First-principles data

trigonal AcLiSbH [P3m1]; DFT-PBEsol; cell volume per atom 20 Å³ per atom